formula; space group; method; mean electron effective mass [m_e]
Cs2H2FBr3; Fmm2; r²SCAN; 0.42
LaNaOSe; P4/nmm; HSE; 0.31